DFT results

Calculations on Hf2MnIr in Amm2 with r²SCAN yield a formation energy of -0.5 eV per atom.
With r²SCAN, we obtain for Mo2Pt in No. 11 (spin-unpolarized) a formation energy of -0.2 eV per atom.
Calculations on Ba4GeO in I4mm with r²SCAN yield a formation energy of -1.2 eV per atom.
With r²SCAN, we obtain for Sc3GeS2 in No. 139 a formation energy of -1.7 eV per atom.